Simulation summary

SiF3 adsorbed on hydroxylated α-cristobalite SiO2(101) with 4.9 single Si–OH groups per nm² (coverage 0.61 per nm², intact) was studied in r2SCAN+rVV10 (remark: at best metastable, as a reacted form is lower in r2SCAN+rVV10), where its minimum Si-O distance between adsorbate Si and surface O equals 2.31 Å, its d_min(H···F) for O-H···F hydrogen bonds donated by the surface equals 1.81 Å and its largest-magnitude change in Si-F bond length on adsorption (signed) equals 0.048 Å.